Simulation summary

PET-MAD-S 1.6 (machine-learned potential) gives In<sub>2</sub>GaAs<sub>3</sub> [P6<sub>3</sub>mc] (+1% biaxial strain in the (0001) plane, other dimensions held) an energy relative to the unstrained cell of 2.291 meV/atom and a mean in-plane stress, positive in tension of 1.339 GPa.
MACE-MPA-0 (machine-learned potential) predicts that cobalt pentlandite (Co<sub>9</sub>S<sub>8</sub>) (+0.75% biaxial strain in the (001) plane) has an energy relative to the unstrained cell of 1.095 meV/atom and a mean in-plane stress, positive in tension of 1.677 GPa.
rSCAN predicts that Te [Pm-3m] (-3% uniaxial strain along [110]) (remark: doubtful) has an energy relative to the unstrained cell of 2.070 meV/atom.
PET-OMat-S (machine-learned potential) predicts that TiPtSi<sub>2</sub> [Pmmm] (-2.4% uniaxial strain along [010]) has an energy relative to the unstrained cell of 0.830 meV/atom and a uniaxial stress, positive in tension of -0.422 GPa.
GFN1-xTB (tight binding) predicts that Sn<sub>3</sub>Ge<sub>4</sub>Si<sub>3</sub> [Cm] (+1.6% biaxial strain in the (100) plane) has an energy relative to the unstrained cell of 4.606 meV/atom and a mean in-plane stress, positive in tension of 1.756 GPa.
MACE-MPA-0 (machine-learned potential) gives InGaN<sub>2</sub> [P3m1] (+4.5% biaxial strain in the (0001) plane, other dimensions held) an energy relative to the unstrained cell of 44.15 meV/atom and a mean in-plane stress, positive in tension of 10.39 GPa.
PBEsol predicts that NiFe [Pmmn] (+2% biaxial strain in the (001) plane) (remark: doubtful) has an energy relative to the unstrained cell of 9.495 meV/atom.
PBEsol gives Ti<sub>2</sub>N<sub>2</sub>O [Cmc2<sub>1</sub>] (-2% biaxial strain in the (100) plane) an energy relative to the unstrained cell of 4.831 meV/atom and a mean in-plane stress, positive in tension of -2.096 GPa.
MACE-MPA-0 (machine-learned potential) predicts that LuNi<sub>4</sub>P<sub>2</sub> [P4<sub>2</sub>/mnm] (+1.5% biaxial strain in the (100) plane, other dimensions held) has an energy relative to the unstrained cell of 6.344 meV/atom and a mean in-plane stress, positive in tension of 5.151 GPa.
PET-MAD-S 1.6 (machine-learned potential) gives a two-dimensional crystal of SnS<sub>2</sub> (+3% biaxial strain in its plane) an energy relative to the unstrained cell of 20.50 meV/atom and a mean in-plane stress, positive in tension of 2.650 N/m.
PBE gives Cu<sub>3</sub>AgBr<sub>4</sub> [P-43m] (-2% biaxial strain in the (001) plane) an energy relative to the unstrained cell of 1.752 meV/atom and a mean in-plane stress, positive in tension of -0.533 GPa.
PET-MAD-S 1.6 (machine-learned potential) predicts that a sheet of BiSb3Se4Te2 (+0.8% biaxial strain in its plane) has an energy relative to the unstrained cell of 0.858 meV/atom and a mean in-plane stress, positive in tension of 0.558 N/m.